Simulation summary

Crystal & System & Method & Total magnetic moment per cell [Bohr magnetons] & Highest spin moment of any atom [Bohr magnetons] \\
\hline
ilmenite-type MnSnO3 & neutral Sn-on-Mn antisite (SnMn), 40-atom supercell & r2SCAN+rVV10 & 5 & 4.152 \\